Calculated properties

Q: What does r2SCAN+rVV10 give for a free-standing (011) film of 8 cation layers cut from polar orthorhombic (Pca21) Hf0.5Zr0.5O2 (polar axis c, Hf and Zr in alternate planes, with 1 × (Cl⁻ added on the positive face and H⁺ added on the negative face) per 37 Å² cell) (remark: the same calculation in HSE06 missed its lab check; sensitive to the arrangement of H; the k-mesh can miss a band edge)?
A: The ionisation energy from the bulk band edge (polarisation's positive face) is 8.80 eV and the IE from the bulk valence band edge (P⁻ face) is 6.14 eV.

Q: What does HSE06 on r2SCAN+rVV10 geometries give for an unsupported 6-cation-layer HfO₂ (100) slab cleaved from the centrosymmetric orthorhombic Pbcn phase (indices based on a 4.9 × 5.7 × 5.2 Å unit cell, +3% in-plane biaxial strain, no adsorbates) (remark: not checked against measurements; the k-mesh can miss a band edge)?
A: The ionization energy averaged over both surfaces is 8.62 eV, the Eea averaged over the two sides is 2.76 eV and the calculated band-gap energy (counting any surface states) is 5.86 eV.

Task: estimate the r2SCAN+rVV10 result for a free-standing (111) film of 5 cation layers cut from monoclinic (P21/c) ZrO2 (with 1 × (O replaced by 2 Cl) on each face per 49 Å² cell) (remark: not checked against measurements; the k-mesh can miss a band edge).
Answer: ionization energy of the surface with the higher vacuum level 7.92 eV, ionization energy of the surface with the lower vacuum level 7.55 eV, electron affinity (E_vac − EC), higher-E_vac face 4.28 eV, electron affinity relative to the lower of the film's two vacuum levels 3.91 eV and calculated band-gap energy (counting any surface states) 3.64 eV